- Hf1 Nb1 S8 Ta1 Zr1 [#10], 1:1 superlattice: LDA (remark: doubtful: it includes the strain energy of another functional's geometry) formation energy from the elements -1.43 eV atom⁻¹
- Se2 Ti1, nanosheet, 180°-twisted bilayer, Se-on-Ti stacking: optB88-vdW density of states within about 0.2 eV of the Fermi energy 0.297 states/eV per atom